{"formula": "Ga3AlN4", "sg": "I-42m", "case": "-4.5% uniaxial strain along [001]", "xc": "PBEsol on HSE06 bands with spin–orbit coupling", "remark": "doubtful", "orientation-averaged mobility of holes at 300 K [cm²/Vs]": 101.7, "μh along the stress axis at 300 K [cm²/Vs]": 150.8, "mean hole mobility transverse to the applied stress at 300 K [cm²/Vs]": 77.16}
{"formula": "Al2PAs", "sg": "R3m", "case": "+0.75% biaxial strain in the (0001) plane", "xc": "PBEsol on HSE06 bands with spin–orbit coupling", "remark": "doubtful", "orientation-averaged mobility of holes at 300 K [cm²/Vs]": 183.0, "μh (strain-plane average, 300 K) [cm²/Vs]": 235.4, "component of the hole mobility tensor normal to the strained plane at 300 K [cm²/Vs]": 78.24}
{"formula": "InN", "sg": "F-43m", "case": "-1.2% uniaxial strain along [111]", "measured": "unstrained InN (wurtzite, P63mc): hole mobility = 30 cm²/(V s) (300 K)", "xc": "PBEsol on HSE06 bands with spin–orbit coupling", "remark": "doubtful", "orientation-averaged mobility of holes at 300 K [cm²/Vs]": 139.4, "μh along the stress axis at 300 K [cm²/Vs]": 284.4, "mean hole mobility transverse to the applied stress at 300 K [cm²/Vs]": 66.89}
{"formula": "SiP", "sg": "P-3m1", "case": "+2% biaxial strain in the (0001) plane", "xc": "PBEsol on HSE06 bands with spin–orbit coupling", "orientation-averaged mobility of holes at 300 K [cm²/Vs]": 422.9, "μh (strain-plane average, 300 K) [cm²/Vs]": 225.1, "component of the hole mobility tensor normal to the strained plane at 300 K [cm²/Vs]": 818.4}